First-principles data

cubic manganous nitrate (Mn(NO3)2) (#205) was studied in r2SCAN+U and HSE06, where its high-frequency relative permittivity equals 2.53, its ε_0 − ε_∞ equals 3.97, its refractive index n equals 1.59, its birefringence Δn equals 0.000, its sub-bandgap reflectance equals 0.052 and its optical polarizability equals 9.08 Å³ per formula unit.